Simulation summary

Formula, Space group, Theory, Result
K2SrCdBiSb, Pmc21, r2SCAN+rVV10, "K 3p orbital occupancy per atom 6.0; potassium 3p band centre (filled states only, valence band top at zero) -15.07 eV; Cd 4d orbital occupancy per atom 10; cadmium 4d band centre (filled states only, valence band top at zero) -8.73 eV; Bi 6s orbital occupancy per atom 1.8; bismuth 6s band centre (filled states only, valence band top at zero) -10.15 eV"
NaUO(PO4), "C2/c, #15", r2SCAN+U shifted to the HSE06 gap, direct absorption edge (α = 1 μm⁻¹) 4.50 eV; theoretical offset of the absorption onset above the band gap 0.96 eV; direct absorption edge (α = 10 μm⁻¹) 6.34 eV; α_direct at λ = 589 nm 0.00 per μm; maximum theoretical PV efficiency for a 0.5-micrometer-thick absorber (direct absorption only) 0.1 %
Rb3Cu8S6, C2/m, DFT (r2SCAN), K0 44 GPa
Y2CuZn5, "Cmcm, #63", DFT (r2SCAN), unscreened Drude plasma energy 3.85 eV; lowest of the three principal unscreened plasma energies 2.75 eV; energy of the lowest plasmon mode 12.83 eV; plasmonic figure of merit −ε′/ε″ at 633 nm 0.99; solar energy absorption of an opaque layer 31 %; visible light transmission (VLT) through a 10 nm film 37 %